[r²SCAN] clean m-HfO2(-111), one impact of a neutral 25 eV Ar atom, incidence at 55° to the normal, projectile path 1.80 Å from Hf 1.2 Å under the surface top and 1.58 Å from O 0.4 Å under the surface top, 0 K slab (remark: not checked against measurements; one trajectory, not a mean): energy of the relaxed post-impact slab and all outgoing species at rest, relative to the initial slab plus the isolated projectile = 1.41 eV
[r²SCAN+rVV10 on r²SCAN geometries] Si(100)-(2×1), with one H on each dimer atom, after adding 2.5 HCl per nm², one impact of a neutral 25 eV Ar atom, impacting along the normal, with in-plane distances of 0.89 Å from H (0.8 Å below the surface top) and 0.40 Å from Si (2.1 Å below the surface top), at 0 K (remark: not checked against measurements; a longer run might end differently; one trajectory, not a mean): energy of the relaxed post-impact slab and all outgoing species at rest, relative to the initial slab plus the isolated projectile = 3.20 eV